Computed values

crystal & space group & functional & remark & excess enthalpy over a mechanical mixture of Cm InGa2As2Sb and Cm InGa2N2Sb [meV/atom] \\
\hline
In2Ga4As3NSb2 & P1 & GGA-PBEsol & doubtful: it relaxed to a cell whose proportions differ from the given one's by over 8% & 13.67 \\